{"formula": "YV0.25Al0.75O3", "sg": "Pnma", "case": "random alloy", "xc": "r2SCAN+U", "average V–O bond length [Å]": 2.00, "average Al–O bond length [Å]": 1.92}
{"formula": "anatase TiO2", "sg": "I41/amd", "case": "La on Ti's site, in the growth that favours it most", "xc": "r2SCAN with HSE06 band edges", "formation energy at the VBM for charge state +2 [eV]": 3.47, "formation energy at the VBM for charge state 0 [eV]": 4.72, "formation energy at the VBM for charge state -1 [eV]": 5.79}
{"formula": "V₂P₄S₁₃", "sg": "P1̄", "case": "(101̄)-oriented surface, 7 S termination above 2 S", "xc": "r2SCAN+rVV10", "calculated surface electronic gap [eV]": 0.81}
{"formula": "MnCrSnO6", "sg": "P42nm", "case": "(110) surface, ending in 2 O over O", "xc": "r2SCAN+U", "calculated surface electronic gap [eV]": 0.76}
{"formula": "Be₂SnGeP₄", "sg": "I4̄", "case": "V_Ge", "xc": "r2SCAN with HSE06 band edges", "remark": "further charges may be stable", "ZPL (e⁻ capture at q = +1) [eV]": 1.38, "lattice relaxation energy for electron capture by the +1 charge state [eV]": 0.29, "average vibrational quantum for electron capture by a centre of charge +1 [meV]": 29, "Huang–Rhys factor (lower bound) for electron capture in the +1 charge state": 10.3, "classical CC-diagram barrier to nonradiative electron trapping by a defect of charge +1 [eV]": 0.99, "Eem (radiative e⁻ capture, initial charge +1) [eV]": 1.08}
{"formula": "Ag2CdGeS4", "sg": "Pmn21", "case": "Cd vacancy", "xc": "r2SCAN with HSE06 band edges", "remark": "further charges may be stable", "N_unpaired (q = 0)": 0.00, "N_unpaired (q = -1)": 1, "N_unpaired (q = -2)": 0.00}
{"formula": "Sc2AsSe", "sg": "P63/mmc", "case": "neutral As vacancy, As-rich", "xc": "r²SCAN", "E_f (unrelaxed) [eV]": 4.35, "net moment change [μB]": 0.0}
{"formula": "Cu₂CdGeSe₂S₂", "sg": "Fmm2", "case": "In_Cd, defect formation energy minimized over growth conditions", "xc": "r2SCAN with HSE06 band edges", "formation energy at the VBM for charge state +1 [eV]": -0.28, "formation energy at the VBM for charge state 0 [eV]": 0.92, "formation energy at the VBM for charge state -1 [eV]": 2.73}